Simulation summary

With WC, we obtain for SC16 GaAs (remark: doubtful: it includes the strain energy of another functional's geometry) an energy relative to the NiAs type structure of -177.5 meV/atom.
With LDA, we obtain for WC-type MoN (remark: doubtful: it includes the strain energy of another functional's geometry) an energy relative to the NiAs type structure of 83.67 meV/atom.